Computed values

Ca₃Ga₂O₆ in #139, under 6 GPa by PBEsol -> volume 11.7 Å³ per atom
MgCdZnO₃ in #156, -1.5% uniaxial deformation along [1-100] by LDA+U -> calculated smallest direct gap 0.567 eV
CaYS₂ in #123 by PBEsol -> elastic constant C13 21.53 GPa, elastic constant C33 202.8 GPa, elastic constant C44 38.14 GPa, Drude plasma energy (mean over directions) 5.060 eV, Drude plasma energy (in the basal plane) 5.147 eV, Drude plasma energy (along c) 4.881 eV
Li₂MgThTe₄ in #10 by PBEsol -> lowest optical phonon at the zone centre (negative if imaginary) 42.15 cm⁻¹